Computed values

[revTPSS] Al2 As1 In1 P2 [I-4m2]: volume = 23.0 Å³/atom
[PBE+rVV10L] 2H-SnS2 [P-3m1], -1% biaxial strain in the (0001) plane: volume = 23.4 Å³/atom
[LDA] zinc-blende cadmium sulfide (remark: doubtful: it includes the strain energy of another functional's geometry): energy relative to the wurtzite structure = -0.15 meV/atom
[PET-OMat-S (machine-learned potential)] C1 N2 Ti2 V1 [P3m1]: formation energy = -1.30 eV/atom